{"formula": "In2Si2O7", "sg": "#12", "case": "vanadium substitutional on In, site fraction 1/6", "xc": "r2SCAN+rVV10", "remark": "doubtful", "theoretical maximum gap around the Fermi energy [eV]": 2.091}
{"formula": "Fe3Co2Ni3", "sg": "#156", "xc": "PET-OMat-S (machine-learned potential)", "C11 [GPa]": 119.9, "C12 [GPa]": -29.98, "C13 [GPa]": -89.23, "C33 [GPa]": 149.2, "C44 [GPa]": 77.27}
{"formula": "Se18S8I", "sg": "P1", "case": "close pair", "xc": "r2SCAN+rVV10", "remark": "doubtful: it includes the strain energy of another functional's geometry", "pair binding energy (negative = bound) [eV]": -1.028}
{"formula": "Ir5AuZn6", "sg": "Immm", "case": "neutral Ir vacancy (site 1 of 3), 24-atom cell", "xc": "HSE06", "DOS near E_F (about ±0.4 eV) [states/eV per atom]": 0.313}